Formula; Case; Method; Remark; Result
sapphire (aluminum oxide); silicon dopant on an aluminum site complexed with a hafnium dopant on an aluminum site, charge +1, spin 1/2, about C3 symmetry; PBEsol on HSE06 geometries; this charge is never the stable one; "net spin on all the Al atoms 0.03 electrons; net spin on all the Hf atoms 0.12 electrons; net spin on all the O atoms 0.47 electrons; net spin on all the Si atoms 0.39 electrons"
aluminum nitride; carbon dopant on a nitrogen site complexed with a beryllium dopant on an aluminum site, charge +1, spin 1/2, about Cs symmetry; HSE; this charge is never the stable one; "net spin on all the Al atoms 0.18 electrons; net spin on all the Be atoms 0.00 electrons; net spin on all the C atoms 0.56 electrons; net spin on all the N atoms 0.26 electrons"